Calculated properties

We ran PET-MAD-S 1.6 (machine-learned potential) on In6PAs2Sb3 in Pm and found that its formation energy is -0.3 eV per atom.